| formula | system | theory | remark | q_Hf (IAO, ground state) [e] |
|---|---|---|---|---|
| amorphous HfO2/amorphous InGaZn4O7 heterostructure | Hf atom (bonded to 7 O at 2.01 to 2.71 Å; 2.7 Å from the defect's centre; 3.9 Å into the amorphous HfO2 from the interface) at interstitial H (charge +1; 1.8 Å into the amorphous HfO2 from the interface) in a stack | HSE | one small model of the interface | 1.60 |